Formula & Space group & System & Method & Remark & Result \\
\hline
Fr$_2$Te$_3$Zn$_2$ (010) & C2/m & 6.7 Å thick & mBEEF & doubtful: it includes the strain energy of another functional's geometry & γ$_{surf}$ 0.13 J/m^2 \\
AgCu2O4 & C2/c & N substituting for O, 1 in 16 & hybrid DFT (HSE06) & - & N(E) within ~0.4 eV of E$_F$ 0.193 states/eV per atom \\
RuIrPd & P3m1 & (11-20) surface, 8.1 Å film & DFT-PBEsol & - & work function Φ 4.81 eV \\
Cu$_6$PdPt & P4/mmm & neutral Pd antisite on the Pt site, 32-atom supercell, referenced to the pure elements & DFT-PBEsol & - & defect formation enthalpy ΔH$_f$ 0.13 eV \\